Computed values

Mg14NiSn (space group P-6m2); DFT (r2SCAN); mean Bader charge (Ni) -3.70 e; mean Bader charge (Sn) -2.98 e
C15H13ClN4O4 (space group No. 2); r2SCAN+rVV10; electron density of states mass 5.6 m_e; effective density of conduction states at 300 K 3.3e+20 per cm³; distance to the next conduction band 0.06 eV; hole mass 4.8 m_e; hole density of states mass 8.1 m_e; effective density of valence states at 300 K 5.8e+20 per cm³
SnMnPb2Br8 (space group No. 10); r2SCAN+U+rVV10 shifted to the HSE06 gap; refractive index at long wavelengths 2.21; electronic permittivity 4.90; refractive index at 589 nm 2.35; birefringence at long wavelengths 0.050; birefringence at 589 nm 0.068; Abbe number 12
Pt6VZr (space group No. 123); DFT (r2SCAN); absorption of a small sphere in water (400 to 700 nm) 7.7 μm²/μm³; absorption of a small sphere in water (700 to 1350 nm) 2.9 μm²/μm³
Fe2LiCsBr8 (space group No. 12); r2SCAN+U+rVV10; nearest neighbours (Fe–Br) 2.34 Å; nearest neighbours (Li–Br) 2.67 Å; nearest neighbours (Cs–Br) 3.59 Å
Ni2HfSi2 (space group No. 129); DFT (r2SCAN); shear modulus 70.7 GPa; Young's modulus 189 GPa; Poisson ratio 0.34; density 8.80 g/cm³; hydrostatic bulk modulus 192 GPa; universal anisotropy index 1.5
Rb2PuSe3 (space group C2/m); r2SCAN+rVV10; net magnetic moment 0.7 μB per atom
LuGaB2O6 (space group No. 148); DFT (r2SCAN); quadrupole coupling size (Ga) 3.45 MHz; highest NQR line (Ga) 1.73 MHz; field gradient Vzz (B) 2.80 ×10²¹ V/m²; field gradient's asymmetry (B) 0.00; quadrupole coupling size (B) 2.75 MHz; highest NQR line (B) 1.37 MHz
Sc5CaS6 (space group No. 12); DFT (r2SCAN); plasma frequency 4.40 eV; rms Fermi velocity 5.52 ×10⁵ m/s; resistivity times mean free path 15.0 ×10⁻¹⁶ Ω m²; lowest plasma frequency 3.78 eV; highest plasma frequency 4.94 eV; resistivity times mean free path along best axis 12.2 ×10⁻¹⁶ Ω m²
Li2ZnH4 (space group Pnma); DFT (r2SCAN); electrons per atom (filled shells, Zn 3d) 10; band centre from the valence band top (filled shells, Zn 3d) -5.52 eV; electrons per atom (filled shells, H 1s) 1.6; band centre from the valence band top (filled shells, H 1s) -2.28 eV
AgBa2Te4 (space group No. 115); r2SCAN+rVV10; interband ε2 (3 eV) 3.0; interband ε2 (5 eV) 8.3
IrMgNa2O4 (space group No. 10); DFT (r2SCAN); resistivity times mean free path along worst axis 309 ×10⁻¹⁶ Ω m²; spin polarisation of current -100 %